r²SCAN-D4//ωB97X-D3(BJ) run on gaseous NiI(NH2), name: amidoiodonickel (remark: the singlet is spin-contaminated, so the true gap is probably about twice this) finished: S–T gap E_singlet − E_triplet (without ZPVE) = 0.46 eV
CCSD(T)//ωB97X-D3(BJ) run on gas-phase ion-pair formation e⁻ + AsH2(NHtBu) → AsH2⁻ + NHtBu⁺ (rearranged) + e⁻ (remark: not checked against measurements) finished: 0 K thermochemical limit for the reaction = 6.34 eV
scalar-relativistic r²SCAN run on isolated Sb⁰–Hf⁰ atom pair, lowest-lying state found, classical elastic scattering, repulsive part of the interaction, vs. relative kinetic energy (remark: not checked against measurements) finished: diffusion cross section at 100 eV = 5.62 Å², diffusion cross section at 300 eV = 3.60 Å², diffusion cross section at 1000 eV = 2.05 Å², diffusion cross section at 3000 eV = 1.15 Å²
LAK + Boltzmann transport with a constant mean free path run on Hf5Ge3 (P6_3/mcm, #193), at the r2SCAN equilibrium geometry (remark: not checked against measurements) finished: transverse orbital magnetoresistance ratio averaged over three axes for field times mean free path of 100 T nm = 2.2 %, transverse orbital magnetoresistance ratio averaged over three axes for field times mean free path of 1000 T nm = 43 %, longitudinal orbital magnetoresistance Δρ/ρ at Bℓ = 100 T nm, averaged over three axes = 0.93 %, longitudinal orbital magnetoresistance Δρ/ρ at Bℓ = 1000 T nm, averaged over three axes = 15 %
PBEsol ΔSCF on r²SCAN+rVV10 geometries run on Si(100)-p(2×2) (clean, buckled dimers), I atom (bonded to Si, and to Si of the surface) of intact adsorbed SiH2I2, coverage 0.85 × 10¹⁴ cm⁻² (remark: not checked against measurements; at best metastable, as a reacted form is lower) finished: EB(I 3d5/2) − EB(I 3d5/2, I bonded to Si in SiH2I2 gas) = -0.76 eV
r²SCAN+rVV10 run on hydrogenated amorphous carbon (a-C:H) with 36% H (modelled as C96H54), one CO2 molecule, at one cell's lowest site, centred 2.25 Å from the nearest atom of the undisturbed glass, closest contact O to H 2.31 Å, at rest (remark: the glass is a bond-switching model; for the intact gas, which may also react with the glass) finished: Bader charge q_mol of the molecule = -0.06 e, longest molecular bond length = 1.169 angstrom, maximum host-atom displacement = 0.28 angstrom, strain energy E_strain of the host glass = 0.05 eV
r²SCAN+rVV10 run on aluminum-doped HfO2 in the polar Pca2_1 phase, Al on 12.5% of cation sites with compensating V_O on 3.12% of O sites, (111) growth plane, 0% biaxial strain, disorder represented by a single quasi-random Hf28Al4O62 supercell (remark: a more distorted form of the stress-free polar phase is lower) finished: crystal volume per cation-sublattice site = 32.69 Å3, mean polar shift of the anions from ideal fluorite positions = 0.203 angstrom, average in-plane stress (positive = tensile, negative = compressive) = -0.9 GPa
r²SCAN run on HfO2 (Pca2₁), -3% biaxial strain in the (001) plane of the film (remark: not checked against measurements) finished: one third of the trace of the static dielectric tensor at fixed strain = 19.5, static dielectric constant perpendicular to the film plane at constant strain = 20.7, ⟨ε∞⟩ = 4.74, static k value along the long a-axis at fixed strain = 17.3, static dielectric tensor component ε22 at constant strain = 20.4, clamped static relative permittivity along the polar axis c = 20.7